rhombohedral SbGaSe₂Te in R3m by PBE+D4 → density of states at the Fermi level 0.139 states/eV per atom
hexagonal PtMn₃ in P6₃/mmc by LDA → density of states at the Fermi level 0.481 states/eV per atom